Computed values

[r2SCAN meta-GGA] a-InGaZnO4 obtained at a quenching rate of 270 K ps⁻¹, O atom (bonded to 2 In and 1 Ga; to 2 In, 1 Ga and 1 Zn without the defect; 3.22 Å from the defect) at an O vacancy holding one H (charge +1; as H on metal; the missing O was bonded to 1 In and 3 Zn; nearest metals Zn at 1.9 Å, Zn at 2.3 Å, In at 2.6 Å, Zn at 2.9 Å and Ga at 3.2 Å) (remark: such values missed their lab check; a learned potential made the glass; includes a lasting rearrangement of the glass): quadrupole coupling C_Q of ¹⁷O = 2.51 MHz, field-gradient asymmetry η = 0.59